DFT results

compound & space group & system & functional & workfunction [eV] \\
\hline
CoPtSi4(11-20) surface & R-3m & 7.8 Å film & DFT-LDA & 5.25 \\